DFT results

We ran r2SCAN+rVV10 on r2SCAN geometries on the recoil ejection of HfS from the surface of monoclinic HfO2(-111), initially bare, with O replaced by S at 6.9 per nm² (kick along the outward normal to the group HfS as a whole with ligands that it shared with its neighbours, which has 4 Hf-S and 1 S-Hf bonds to the surface and whose Hf lies 1.21 Å below the highest atom, 1.31 nm² cell at 0 K) (remark: not checked against measurements) and found that its frozen-geometry removal energy E_rem of neutral HfS is 13.38 eV.